* CoInO4 (P21/c, no. 14): HSE06 (remark: doubtful) computed band gap E_g 0.75 eV
* GeSi2 (I-4m2, no. 119), -3% biaxial (001) strain at constant perpendicular cell length: HSE06 computed band gap E_g 0.85 eV
* CsLaS2 (R-3m, no. 166), lattice parameters set to CsErS2 values: r2SCAN50 computed band gap E_g 5.35 eV
* Mo2RuAl9 (P312, no. 149): AM05 computed band gap E_g 0.00 eV
* Al6As5Sb (P3m1), -1.5% biaxial strain in the (0001) plane: r²SCAN computed band gap E_g 0.60 eV
* Y2RuCo3 (R-3m), on the lattice of Sc2RuCo3: PBEsol computed band gap E_g 0.00 eV
* cinnabar (HgS), +1.5% uniaxial deformation along [0001]: rev-vdW-DF2 computed band gap E_g 1.23 eV [lab value: unstrained HgS (red HgS, P3121): band gap = 2.1 eV]
* ordered ZrS0.5Te1.5 (Cm, no. 8): LDA computed band gap E_g 0.00 eV